DFT results

1. a Si vacancy near the interface of SiO2 on Si0.75Ge0.25(001) strained to Si, 0.6 Å into the Si0.75Ge0.25 from interface 2, at a site bonded to 2 O + 2 Si, Fermi level at the VBM of Si0.75Ge0.25, against Si: r²SCAN (remark: one site in one model; includes a wider rearrangement of the stack; not converged with the cell's size; not checked against measurements) ΔE<sub>f</sub>, charge state +1 2.48 eV, ΔE<sub>f</sub>, charge state 0 2.23 eV, ΔE<sub>f</sub>, charge state -1 3.51 eV, ΔE<sub>f</sub>, charge state -2 3.99 eV
2. adsorbed TiBr<sub>2</sub> on Si–Ti-terminated C54-TiSi<sub>2</sub>(131) (lattice constants ordered a < b < c): r2SCAN+rVV10//rev-vdW-DF2 (remark: the same calculation in rev-vdW-DF2 missed its lab check) formation energy (reference species: Ti(s), HBr(g), H<sub>2</sub>(g)) -5.65 eV
3. SiH<sub>2</sub>Br adsorbed on the Si-terminated TiSi(210) surface (b < c < a): optB88-vdW//rev-vdW-DF2 (remark: the same calculation in rev-vdW-DF2 missed its lab check) formation energy E<sub>f</sub> with respect to gaseous SiH<sub>4</sub>, HBr and H<sub>2</sub> -2.04 eV
4. interstitial F in amorphous InGaZnO4 (cooled at 3 K/ps), at a site where it rests at charge -1 as a fluoride ion, with F bonded to Zn at 1.97 Å, Zn at 2.06 Å, Fermi level at the conduction band minimum, against ½F2: DD-PBE0 (remark: a learned potential made the glass; not checked against measurements; one site in one model) ΔE<sub>f</sub> (charge -1) -3.54 eV
5. O-site F in amorphous In-Zn mixed oxide ([In]:[Zn] = 2:1), at an O site originally bonded to In at 2.09 Å, In at 2.09 Å, In at 2.12 Å, Fermi level at the conduction band minimum, against ½F2 and ½O2: HSE06 (relaxed in HSE06) (remark: a learned potential made the glass; not checked against measurements; one site in one model) ΔE<sub>f</sub> (charge +1) -1.70 eV
6. Pt(acac) adsorbed on Si-terminated PtSi(011) (axes b < a < c), acac: acetylacetonate: r2SCAN+rVV10//rev-vdW-DF2 (remark: the same calculation in rev-vdW-DF2 missed its lab check) formation energy w.r.t. Pt(s) + CH<sub>4</sub>(g) + H<sub>2</sub>O(g) + H<sub>2</sub>(g) 3.74 eV
7. cyclo[CH(SiCl2)CHCHCHCH] adsorbed on Si-terminated ZrSi2(021) (axes c < a < b): optB88-vdW//rev-vdW-DF2 (remark: the same calculation in rev-vdW-DF2 missed its lab check) formation energy referenced to gas-phase HCl, SiH<sub>4</sub>, CH<sub>4</sub> and H<sub>2</sub> 2.81 eV
8. Al(CH<sub>3</sub>)<sub>3</sub>I adsorbed on the Al-terminated Al<sub>3</sub>Ta(110) surface: rev-vdW-DF2 (remark: this method missed its lab check) formation energy w.r.t. Al(s) + CH<sub>4</sub>(g) + HI(g) + H<sub>2</sub>(g) -0.43 eV
9. a-In-Ga-Zn-O (In:Ga:Zn = 10:1:1) containing an O_i defect, at a site where it rests at charge 0 as a peroxide ion, with O bonded to Ga at 1.86 Å, In at 2.40 Å, and O bonded to Zn at 2.19 Å, In at 2.20 Å, In at 2.22 Å, Fermi level at the conduction band minimum, against ½O2: HSE06 (relaxed in HSE06) (remark: a learned potential made the glass; not checked against measurements, and a related check on crystals missed; one site in one model) ΔE<sub>f</sub> (charge 0) 0.97 eV, ΔE<sub>f</sub> (charge -1) -0.11 eV, ΔE<sub>f</sub> (charge -2) -0.90 eV
10. Pd vacancy (V_Pd) in amorphous Pd<sub>80</sub>Si<sub>20</sub>, mean over sites: PBEsol on r2SCAN geometries (remark: not checked against measurements; a learned potential made the glass; sites were chosen for an easy hop of the host's atom) defect formation energy with the Pd chemical potential taken from bulk Pd 1.53 eV
11. near-interface V_O in a HfO<sub>2</sub>/SiO<sub>2</sub>/Si(110) heterostructure, 1.0 Å into the amorphous SiO2 from interface 2, the first interface of SiO2 with HfO2, at a site bonded to 2 Hf + 1 Si, Fermi level at the VBM of Si, against O2 molecules: HISS (remark: one site in one model; not checked against measurements) ΔE<sub>f</sub>, charge state +1 5.82 eV, ΔE<sub>f</sub>, charge state 0 5.70 eV
12. ring-C6 adsorbed on Al/Ir-terminated IrAl(110), ring-C6: a ring of bare carbon atoms: RPBE//rev-vdW-DF2 (remark: the same calculation in rev-vdW-DF2 missed its lab check) formation energy ΔE<sub>f</sub> with respect to gaseous CH<sub>4</sub> and H<sub>2</sub> 14.16 eV
13. As on Ga's site near the interface of Al2O3 on As-terminated In0.5Ga0.5As(001), 2.2 Å into the In0.5Ga0.5As from interface 2, the lower As-terminated (001) face of In0.5Ga0.5As against Al2O3, at a site bonded to 4 As, Fermi level at the VBM of In0.5Ga0.5As, against grey As and α-Ga: r²SCAN (remark: one site in one model; not checked against measurements) ΔE<sub>f</sub>, charge state +1 1.29 eV, ΔE<sub>f</sub>, charge state 0 1.39 eV
14. SiClI adsorbed on Ni/Si-terminated NiSi(111): rev-vdW-DF2 (remark: this method missed its lab check; the surface itself rearranges; a bond is so stretched that an adsorbate may be little more than its pieces; some starts fell apart, so it may be short-lived) formation energy referenced to gas-phase HCl, SiH<sub>4</sub>, HI and H<sub>2</sub> -2.77 eV
15. CHC(C)O adsorbed on Mo(321): r2SCAN+rVV10//rev-vdW-DF2 (remark: the same calculation in rev-vdW-DF2 missed its lab check) formation energy E<sub>f</sub> with respect to gaseous CH<sub>4</sub>, H<sub>2</sub>O and H<sub>2</sub> 2.29 eV
16. cyclic surface species [C(CH(CH<sub>3</sub>)<sub>2</sub>)CHCHC(CH<sub>3</sub>)(O)CHCH] on Ru(10-11): RPBE//rev-vdW-DF2 (remark: the same calculation in rev-vdW-DF2 missed its lab check) formation energy E<sub>f</sub> with respect to gaseous CH<sub>4</sub>, H<sub>2</sub>O and H<sub>2</sub> 10.25 eV
17. N_O in amorphous In-Ga-Zn-O (In:Ga:Zn = 1:1:2), at an O site originally bonded to Ga at 1.79 Å, Ga at 1.85 Å, Zn at 1.94 Å, Fermi level at the conduction band minimum, against ½N2 and ½O2: DD-PBE0 (remark: a learned potential made the glass; not checked against measurements, and a related check on crystals missed; one site in one model) ΔE<sub>f</sub> (charge +1) 5.76 eV, ΔE<sub>f</sub> (charge -1) 3.15 eV
18. Al(CH<sub>3</sub>)/W(110): r2SCAN+rVV10//rev-vdW-DF2 (remark: the same calculation in rev-vdW-DF2 missed its lab check) formation energy (reference species: Al(s), CH<sub>4</sub>(g), H<sub>2</sub>(g)) -0.88 eV
19. SiSiSi adsorbed on Ir(111): r2SCAN+rVV10//rev-vdW-DF2 (remark: the same calculation in rev-vdW-DF2 missed its lab check; an adsorbate's atoms are at most weakly bonded to each other; some starts fell apart, so it may be short-lived) formation energy ΔE<sub>f</sub> with respect to gaseous SiH<sub>4</sub> and H<sub>2</sub> -4.72 eV
20. SiH<sub>2</sub>F/Rh(111): rev-vdW-DF2 (remark: this method missed its lab check; some starts fell apart, so it may be short-lived) formation energy E<sub>f</sub> with respect to gaseous HF, SiH<sub>4</sub> and H<sub>2</sub> -2.17 eV
21. Rh(CH3C(O)CHC(CH2)O)(acac)2 adsorbed on Si-terminated MnP-type RhSi(011) (axes b < a < c), acac: acetylacetonate: r2SCAN+rVV10//rev-vdW-DF2 (remark: the same calculation in rev-vdW-DF2 missed its lab check) formation energy w.r.t. Rh(s) + CH<sub>4</sub>(g) + H<sub>2</sub>O(g) + H<sub>2</sub>(g) 14.78 eV
22. MoO2(NH)Br adsorbed on Mo/N-terminated β-Mo2N(001): RPBE//rev-vdW-DF2 (remark: the same calculation in rev-vdW-DF2 missed its lab check; the program warned about an electronic state) formation energy E<sub>f</sub> with respect to solid molybdenum and gaseous HBr, NH<sub>3</sub>, H<sub>2</sub>O and H<sub>2</sub> -3.06 eV
23. Cl interstitial in an amorphous Ga-Zn mixed oxide (Ga:Zn = 1:5 by moles of metal), at a site where it rests at charge -1 as a chloride ion, with Cl bonded to Zn at 2.37 Å, Zn at 2.41 Å, Zn at 2.81 Å, Fermi level at the conduction band minimum, against ½Cl2: DD-PBE0 (remark: a learned potential made the glass; not checked against measurements; one site in one model) ΔE<sub>f</sub> (charge -1) -1.75 eV
24. self-trapped holes (a peroxide at charge +2) in amorphous Ga-Zn oxide (Ga:Zn = 1:2), on atoms within a few Å of an O site at the top of the valence band, originally bonded to Zn at 1.86 Å, Zn at 1.87 Å, Zn at 1.87 Å, Fermi level at the conduction band minimum, against the perfect film: DD-PBE0 (remark: a learned potential made the glass; not checked against measurements, and a related check on crystals missed; one site in one model) ΔE<sub>f</sub> (charge +2) 5.94 eV